Simulation summary

Compound	Space group	Case	Functional	Remark	Defect formation energy [eV]
tetragonal Co2PtNi	P4/mmm, tetragonal	neutral O at an interstitial site (O_i), 32-atom simulation cell, with respect to the elemental phases	r²SCAN+rVV10	-	-1.02
SnPtS3Te	Cm	neutral S vacancy (site 3 of 6), 24-atom cell, from the pure elements	optB88-vdW	doubtful: it includes the strain energy of another functional's geometry	1.49